compound  case  theory  remark  IP [eV]
Ni4ZnO5 (nickel zinc oxide)  (001)-oriented film, ~7 Å thick ({110} of the parent cubic lattice), outermost Ni replaced by Co  DFT (r2SCAN)  doubtful  3.81